ωB97M-V/C-PCM//B3LYP-D4 run on aqueous SiH(GeH3)2-GeH3 + HF reaction (Si–Ge cleavage, SiGe cluster model), 3 additional explicit water molecules, 1 M etchant, associative mechanism (remark: this method missed its lab check; the change with temperature is unreliable; ωB97M-V's barriers for Ge and SiGe are far above those from measured etch rates) finished: lg(k/s⁻¹) per bond from Eyring theory at 80 °C and c(etchant) = 1 mol/L = -7.0
LC-ωPBE-D3(BJ)/SMD//B3LYP-D4 run on breaking of the Si-C bond in a cluster model of SiC or SiCO, Si(CH2SiH3)F2-CH2SiH3, through acid hydrolysis with H3O⁺ in water, direct mechanism with no adduct intermediate, 3 additional explicit waters, etchant concentration 1 mol/L (remark: this method missed its lab check; the change with temperature is unreliable; probably too high, as the hydronium must stay beside the bond) finished: lg(k/s⁻¹) per bond from Eyring theory at 80 °C and c(etchant) = 1 mol/L = -18.1, lg(k/s⁻¹) per bond from Eyring theory at 160 °C and c(etchant) = 1 mol/L = -13.8
ωB97M-V/C-PCM//B3LYP-D4 run on ethylenediamine-mediated hydrolysis of the Si–Ge linkage in the SiGe model compound SiH2(GeH3)-GeH3 under aqueous conditions, 3 additional explicit water molecules, 1 M etchant, associative mechanism (remark: this method missed its lab check; the change with temperature is unreliable; ωB97M-V's barriers for Ge and SiGe are far above those from measured etch rates) finished: lg(k/s⁻¹) per bond from Eyring theory at 80 °C and c(etchant) = 1 mol/L = 1.2
ωB97M-V/C-PCM//B3LYP-D4 run on splitting of SiF3–CH3 (a cluster mimicking low-k organosilica) at the Si–C bond by OH⁻ under aqueous conditions, 6 additional explicit water molecules, 1 M etchant, associative mechanism (remark: this method missed its lab check; the change with temperature is unreliable) finished: lg(k/s⁻¹) per bond from Eyring theory at 80 °C and c(etchant) = 1 mol/L = -8.0
r²SCAN-D4/SMD//B3LYP-D4 run on the aqueous oxidation of the In-As bond of InCl2(H2O)-AsH2 (a cluster model of InAs) by H2O2, 3 further explicit waters, etchant at 1 mol/L, multistep oxidation (remark: this method missed its lab check; the change with temperature is unreliable; B3LYP-D4 and ωB97M-V disagree, so the saddle may be misplaced; the metal has fewer neighbors than in many solids, so may react far more easily than its film; the metal may hold too few waters; ωB97M-V's barriers on metals are below measured ones) finished: lg(k/s⁻¹) per bond from Eyring theory at 80 °C and c(etchant) = 1 mol/L = 3.1
LC-ωPBE-D3(BJ)/SMD//B3LYP-D4 run on the aqueous cleavage of the Si-N bond of Si(CH3)(NH2)2-NHSiH3 (a cluster model of SiCN) by HF2⁻, 3 further explicit waters, etchant at 1 mol/L, associative path (remark: this method missed its lab check; the change with temperature is unreliable; probably overstates the barrier, as another protonated group would leave first; ωB97M-V's Si-N barriers are far below those from measured etch rates) finished: lg(k/s⁻¹) per bond from Eyring theory at 80 °C and c(etchant) = 1 mol/L = 1.8
ωB97M-V/C-PCM//B3LYP-D4 run on aqueous Si–N cleavage of the SiF3-NH2 cluster model of SiN_x with water as the reactant and H3PO4 as the promoter, 3 additional explicit water molecules, 1 M etchant, associative mechanism (remark: this method missed its lab check; the change with temperature is unreliable; ωB97M-V's Si-N barriers are far below those from measured etch rates) finished: lg(k/s⁻¹) per bond from Eyring theory at 80 °C and c(etchant) = 1 mol/L = 3.5, lg(k/s⁻¹) per bond from Eyring theory at 160 °C and c(etchant) = 1 mol/L = 4.7
PBE0-D3(BJ)/SMD//B3LYP-D4 run on the aqueous cleavage of the Si-H bond of Si(OSiH3)3-H (a cluster model of silicon's native oxide) by NH3, 3 further explicit waters, etchant at 1 mol/L, associative path (remark: this method missed its lab check; the change with temperature is unreliable) finished: lg(k/s⁻¹) per bond from Eyring theory at 80 °C and c(etchant) = 1 mol/L = -8.1